Compound & Symmetry & System & Method & Remark & Result \\
\hline
clean GaSb(110) & - & reaction PH2C(CH3)3(g) → PHC(CH3)3* + H* (dissociative adsorption; PHC(CH3)3 goes to the Ga atom and H to the Sb atom) at two bonded surface atoms (bare Ga and bare Sb), 1.58 nm² cell & r2SCAN+rVV10 & - & transition-state Bader charge of the reacting Sb atom -0.22 e; transition-state Bader charge of the reacting Ga atom 0.45 e; transition-state Bader charge of the reacting P atom 0.67 e; transition-state Bader charge of the reacting H atom -0.11 e \\
Ni2Al3 & P-3m1 & Zn in solid solution, chemical-potential range limited by precipitation of the pure elements or by vacancies forming spontaneously, without other compounds as competing phases & PBEsol on r2SCAN geometries & the same calculation in r2SCAN missed its lab check; this route is in doubt & activation energy for Ni-vacancy-mediated diffusion at equilibrium under Ni-rich conditions, referenced to the most stable site 6.43 eV; Ni-rich equilibrium activation enthalpy of diffusion via V_Al, with its most stable site as the zero of energy 2.74 eV; Al-rich equilibrium activation enthalpy of diffusion via V_Ni, with its most stable site as the zero of energy 3.23 eV; activation energy for Al-vacancy-mediated diffusion at equilibrium under Al-rich conditions, referenced to the most stable site 4.72 eV \\
interstitial W in organosilicate glass (SiCOH) with a CH3/Si ratio of 2/3 & - & charge 0 e, most stable site in each amorphous cell, cell-averaged & HSE06 on r2SCAN geometries & not checked against measurements; the glass is a bond-switching model & solution energy with a gas-phase W atom as reference -2.42 eV \\
PtAl2 & Fm-3m & Ar migration by the interstitial mechanism, at rest Ar takes a site of Pt and pushes that atom out, at the highest saddle for diffusion in three dimensions, Ar next to 2 Pt and 4 Al, host Al displaced off the lattice sites & DFT (r2SCAN) & the saddle has a very soft mode, so its vibrations are rough & Ar LVM energy (lowest of 3 modes, fixed host) 5 meV; intermediate ħω of the three localized Ar modes in a rigid host lattice 12 meV; energy of the highest of the three local vibrational modes of Ar in a frozen host lattice 37 meV \\
zinc-blende Si0.5Ge0.5 & - & Pd-for-Si substitution, an ordered alloy, charge +1, spin 1/2, about C3v symmetry, nucleus: Pd with 4 Ge at 2.43 to 2.45 Å, part of the defect, 2.43 Å from the atom with the most spin & DD-PBE0 on HSE06 geometries & sensitive to the k-mesh & net spin within the atom's Voronoi cell 0.186 electrons \\
slab of W(110) with preadsorbed O (0.50 ML, 2×1 pattern, threefold hollow positions) and 7.1 Cl atoms subsequently adsorbed per nm² & - & A = 1.13 nm² per surface cell & RPBE//r2SCAN+rVV10 & a rebuilt layer, which a real surface needn't reach; r2SCAN+rVV10 missed its lab check on level shifts & electronic work function 4.53 eV; shift in work function (ΔΦ) caused by the surface modification -0.32 eV \\
amorphous phase of In-Ga-Zn-O with 5:1:6 cation stoichiometry & - & In atom (bonded to 6 O; 2.55 Å from the defect) at interstitial H (charge +1; as a hydroxyl; nearest metals In at 2.6 Å, In at 2.7 Å, In at 2.7 Å, Zn at 2.9 Å and Ga at 2.9 Å) & HSE06 on r2SCAN geometries & such values missed their lab check, which had only other elements; a learned potential made the glass; includes a lasting rearrangement of the glass & ¹¹⁵In NMR quadrupolar coupling parameter C_Q 134 MHz \\
cubic In2O3 & - & Os-for-In substitution, In site surrounded by 6 O atoms averaging 2.18 Å away, m_tot(q = +2) = 3 μB, m_tot(q = +1) = 2 μB & HISS & such values missed their lab check & vertical optical emission energy, conduction band to defect, charge +2 before capture 0.20 eV; vertical photoionization energy for electron emission from charge state +1 1.93 eV \\
monoclinic ZrO2 & - & complex formed by a Ge-for-Zr substitution and an O self-interstitial, charge +1, C1 symmetry, atom: the defect's O, with 1 O and 2 Zr as neighbours & DFT (r2SCAN) & - & highest local vibrational mode (LVM) frequency with only this atom allowed to move 804 1/cm; second-highest vibrational wavenumber from the single-atom partial Hessian (all other atoms frozen) 429 1/cm; single-atom vibrational frequency in the softest direction with all other atoms frozen 246 1/cm \\
Be on Ni's site in amorphous Ni60Nb40 & - & mean over sites & DFT (r2SCAN) & this method missed its lab check; a learned potential made the glass; some hops differ from the host atom's; only 2 sites gave a value; sites were chosen for an easy hop of the host's atom & activation energy of the vacancy hop relative to that of Ni itself (difference in barriers minus vacancy binding) 0.01 eV \\
TaH3Cp2 adsorbed on N-terminated ε-TaN(10-11) & - & - & detailed balance with unit sticking on r2SCAN+rVV10//rev-vdW-DF2 & the same calculation in rev-vdW-DF2 missed its lab check on binding energies; an adsorbate's ring lies on the surface, and has nearly left its metal & log₁₀ of the desorption rate coefficient in s⁻¹ at 200 °C -23.1; log₁₀ of the desorption rate coefficient in s⁻¹ at 300 °C -15.9; log₁₀ of the desorption rate coefficient in s⁻¹ at 400 °C -10.8 \\
NbC & Fm-3m & Ti diffusion by exchange with a vacancy, substituting for Nb, as a complex with a vacant Nb site & DFT (r2SCAN) & not checked against measurements & binding energy of the solute–vacancy pair (positive values mean binding) -0.06 eV \\
OH-terminated α-cristobalite SiO2(101) with 4.9 OH nm⁻² as single silanols & - & reaction O-Sn(iPr)(NMe2)2* + H2O → O-Sn(iPr)(NMe2)(OH)* + HNMe2 (co-reactant's ligand exchange; following O-H* + Sn(iPr)(NMe2)3 → O-Sn(iPr)(NMe2)2* + HNMe2; the grafted Sn is bonded to one O of the surface), lateral cell size 1.63 nm² & r2SCAN+rVV10 & not checked against measurements & energy of adsorption of the unreacted species (exothermic taken as negative) -0.71 eV; reaction energy with reactants and products at infinite separation -0.13 eV; E(separated products) − E(separated reactants) at the best site found -0.36 eV; reaction energy from isolated reactants to adsorbed products (before desorption) -0.87 eV; energy cost of releasing the product molecule from the surface into the gas phase 0.74 eV \\
O-covered Mo(110) (2×1, 0.5 ML, threefold hollows) & - & band of the S-H stretch of SH bonded to three Mo (one mode per cell) at the reacting site after the step H2S → SH* + H* (H2S dissociates at a bond to H), A_cell = 1.1 nm² & rev-vdW-DF2 & not checked against measurements; the product may have lower forms & IR intensity per cell with the field normal to the surface 0.9 km/mol \\
homogeneous gas-phase protolytic reaction between SiF4 and CH3CH(CH3)OH producing SiF3OCH(CH3)2 and HF & - & - & PBE0-D3(BJ)//ωB97X-D3(BJ) & the same calculation in ωB97M-V missed its lab check on activation energies & 298 K activation enthalpy for the singlet channel measured from the separated-reactant asymptote 63.3 kJ mol⁻¹ \\
transition state of the gas-phase ligand exchange Pt(CH3)3Cp + GeH4 → PtH(CH3)2Cp + GeH3CH3 & - & singlet PES & ωB97X-D3(BJ) & - & incipient Ge–C bond distance 2.79 Å; Mayer's bond order for the nascent germanium-carbon bond 0.15 \\
low-density non-crystalline InGaZnO4 (mass density 4.75 g/cm³) & - & In atom (neighbours O at 2.10, 2.12, 2.13, 2.16 and 2.18 Å; nearest metal In at 2.91 Å; 6.88 Å from the defect) at interstitial H (charge 0; as a hydroxyl; nearest metals Ga at 2.4 Å, Zn at 2.6 Å, In at 2.7 Å, Ga at 3.2 Å and Zn at 3.2 Å) & DFT (r2SCAN) & a learned potential made the glass; it may ionize in a larger cell & spin-up minus spin-down s-electron count in the atomic PAW sphere 0.003 electrons; l = 1 projected spin population in the atom's PAW augmentation sphere 0.001 electrons; d-orbital spin population in the atom's PAW sphere 0.000 electrons \\
a rearranged form of bare β-Si3N4(0001), after adsorbing 12.0 H per nm² & - & 1.50 nm² cell & r2SCAN+rVV10 & a rebuilt layer, which a real surface needn't reach; from a provisional projection & mean ICOHP per H–N bond, added H with 1 N neighbours -8.72 eV; mean H-N bond order (ICOBI) for added H bonded to 1 N 0.86 \\
NH3-mediated Si–O bond hydrolysis in Si(OSiH3)3–OSiH3 (SiO2 cluster model) in water & - & microsolvated by 3 extra waters, 1 mol/L etchant, associative route & LC-ωPBE-D3(BJ)/SMD//B3LYP-D4 & this method missed its lab check; the change with temperature is unreliable & log10 of the per-bond transition state theory rate in s⁻¹ at 80 °C in 1 M etchant 1.0 \\
interstitial H near the interface of nitrided SiO2 on 4H-SiC(11-20) & - & 2.3 Å into the amorphous SiO2 from interface 1, bonded to 1 N at charge +1, bonded to 1 Si at charge -1, Fermi level at the VBM of 4H-SiC, against H2 molecules & HISS & one site in one model; its depth differs with its charge; not checked against measurements & formation energy of the +1 charge state -1.72 eV; formation energy of the -1 charge state 4.56 eV \\
Ti & P6_3/mmc & Sc diffusion by exchange with a vacancy, substituting for Ti, as a complex with a vacant Ti site & DFT (r2SCAN) & this method missed its lab check on differences between solutes; a structure wasn't relaxed in its final electronic state & activation energy of diffusion with equilibrium vacancies 2.72 eV; activation energy of diffusion at a fixed vacancy concentration 0.38 eV \\
near-interface oxygen vacancy in a-HfO2/a-In2O3 & - & site in the amorphous In2O3 film, 3.7 Å off interface 1, CN = 3 (In) & hybrid DFT (HSE06) & one site in one model & M_tot (spin) for charge state +1 1 μ_B; d_min(In–In) across the vacancy, q = +1 3.63 Å; peak single-atom spin from Hirshfeld population analysis, on In, in the +1 charge state 0.41 μ_B \\
Zr(NMe2)4 adsorbed on a free monolayer of h-BN & - & molecular adsorption, coverage 0.74 nm⁻² & HSE06-D3//r2SCAN+rVV10 & not checked against measurements & adsorption energy (negative if bound) -0.74 eV \\
P atom occupying an Ti site in amorphous Ti47N33O20 & - & unweighted average over sites & PBEsol on r2SCAN geometries & not checked against measurements; a learned potential made the glass; sites were chosen for an easy hop of the host's atom & barrier to jump into a neighbouring Ti vacancy 1.05 eV \\